{"formula": "ordered Mg0.75Cd0.25Te", "sg": "P-43m", "case": "Ta_Cd, alloy with an ordered atomic arrangement", "xc": "r2SCAN+rVV10 with HSE06 band edges", "remark": "a charge may not be stable", "highest thermodynamically stable charge state [e]": 3}
{"formula": "zincblende ZnS", "case": "Ge_S, growth conditions chosen to minimise the dopant's formation energy, chemical potentials of 0 eV (Ge) and -1.97 eV (S) referenced to the elements", "xc": "r2SCAN with HSE06 band edges", "remark": "an unsure finite-size correction; not checked against measurements", "energy of formation for net charge +4 with the electron chemical potential at the VBM [eV]": 0.07, "energy of formation for net charge +3 with the electron chemical potential at the VBM [eV]": 0.55}
{"formula": "ZrSiO4", "sg": "I41/amd", "case": "Al_Si, charge 0, spin 1/2, about Cs symmetry, nucleus: O with 1 Si at 1.63 Å and 2 Zr at 2.13 to 2.31 Å, 2.8 Å from the atom with the most spin, mean of 2 alike", "xc": "hybrid DFT (HSE06)", "remark": "a lower, rearranged state exists", "smallest-magnitude principal value of the ¹⁷O hyperfine tensor [MHz]": 0.42, "principal component of A(¹⁷O) with the second-largest magnitude [MHz]": 0.56, "¹⁷O principal hyperfine coupling constant (largest in magnitude) [MHz]": -15.5, "core-polarization contribution to the ¹⁷O isotropic hyperfine coupling constant [MHz]": 4.21}
{"formula": "adsorbate-free cubic-phase TaN(100) with structural distortion", "case": "surface Ta atom (bonded to 5 N, and to O of the adsorbate; 0.4 Å below the adsorbate-free surface's top heavy atom) beside intact adsorbed acetone, surface coverage 0.65 nm⁻²", "xc": "r2SCAN ΔSCF on r2SCAN+rVV10 geometries", "remark": "its lab check passed, but had no case like this; the thin slab distorts; the surface is metastable, as it has a lower form; the slab is probably too thin, so it may be 0.4 eV off", "Ta 4f7/2 binding energy shift relative to the substrate peak [eV]": 0.20, "Ta 4f7/2 CLS in the initial-state approximation, relative to the substrate peak [eV]": 0.02, "Ta 4f7/2 XPS shift due to final-state effects, measured from the substrate's own peak [eV]": 0.18}
{"formula": "the reaction Co(tmeda)(C2H4)* → Co(tmeda)* + C2H4* on Co(0001)", "case": "tmeda: tetramethylethylenediamine", "xc": "harmonic transition-state theory on r2SCAN+rVV10//rev-vdW-DF2", "remark": "the same calculation in rev-vdW-DF2 missed its lab check on barriers; its magnetic state may differ from rev-vdW-DF2's", "log10 k_f(200 °C) in s⁻¹": 13.0, "log10 k_f(300 °C) in s⁻¹": 13.1, "log10 k_f(400 °C) in s⁻¹": 13.0, "lg(k_rev/s⁻¹) at 300 °C, site-normalised, unit coverages": 6.9}
{"formula": "Ni thermal ALD on Ni(111) with Ni(acac)2 as precursor, NH3 as first co-reactant and H2 as second co-reactant", "case": "doses: 10 Pa for 2 s then 100 Pa for 10 s then 100 Pa for 10 s, with 5 s purges, acac: acetylacetonate", "xc": "a mean-field microkinetic model on optB88-vdW//rev-vdW-DF2 (worse than guessing on published processes)", "remark": "this model missed its lab check; the model has no sink for the precursor's carbon, so any that stays limits growth; no sign that the precursor is stable", "upper temperature limit of the ALD window (scanned from 50 to 400 °C) [°C]": 400}
{"formula": "NbB2", "sg": "P6/mmm", "case": "H bound to the B vacancy", "xc": "r2SCAN+rVV10 on rescaled r2SCAN geometries", "remark": "not checked against measurements; the real crystal is probably full of vacancies, unlike this ideal one", "log₁₀ c_v for 50% H trapping at 100 °C (c_v in vacancies per host atom)": -21.9, "log₁₀ c_v for 50% H trapping at 400 °C (c_v in vacancies per host atom)": -12.5, "log₁₀ c_v for 50% H trapping at 800 °C (c_v in vacancies per host atom)": -8.1}
{"formula": "Ru2Si", "sg": "Pnma", "case": "unsupported nanowire of diameter 0.93 nm with its axis along [010], made, periodic Ru14Si7 cell of 21 atoms, current parallel to the wire, at 300 K", "xc": "RPBE on rescaled r2SCAN geometries", "remark": "not checked against measurements; functionals differ widely on its moments", "ballistic conductance at E − E_F = -0.2 eV [G₀]": 5.70, "ballistic conductance at E − E_F = -0.1 eV [G₀]": 5.12, "ballistic conductance at E − E_F = +0.1 eV [G₀]": 3.58, "ballistic conductance at E − E_F = +0.2 eV [G₀]": 3.78}